Simulation summary

Compound  Symmetry  System  Theory  Remark  Result
Al2GaIn2N5  I-4m2  -  r²SCAN  -  electron effective mass 0.19 mₑ
Na2PbGeO4  I222  in the unit cell of PbAg2GeO4  SCAN0  -  calculated lowest direct bandgap 5.075 eV
Pb4SnS4Te  I4mm  +1% uniaxial strain along [100]  HSEsol  -  calculated band-gap energy 0.7 eV
AlIn2N2As  P3m1  biaxially strained by +2% in the (0001) plane, cell otherwise fixed  r²SCAN  doubtful  E_strained − E_unstrained 9.489 meV/atom
CH7N7O4  Pc  at 1.5 GPa  HSE06+D3  -  calculated band-gap energy 3.5 eV
α-NiMoO4  C2/m  +1.6% biaxial strain in the (001) plane  GGA-PBEsol  -  net spin moment 0.3 μB per atom
SnIn3Cu8  R3m  -  DFT-LDA  -  average volume per atom 14 Å³ per atom
LaKBr4  P4/mmm  -  PET-MAD-S 1.6 (machine-learned potential)  -  heat of formation -2.3 eV per atom